Computed values

With optB88-vdW//r²SCAN+rVV10, we obtain for the reaction MoF6 → MoF5* + F* on disordered RuO2 layer on Ru(0001), with 3.8 OH per nm² (a model of ruthenium's native oxide) (1.57 nm² cell) (remark: r2SCAN+rVV10 missed its lab check on barriers; a lower path may exist; a structure isn't fully relaxed; its electronic state is in doubt; one patch of a glass that a learned potential made; the saddle may be that of another motion) an ETS relative to the separated reactants of -0.67 eV.